DFT results

r²SCAN+U run on AlV3O6 [C2] finished: convex hull distance ΔE_hull = 76 meV atom⁻¹, density = 4.31 g cm⁻³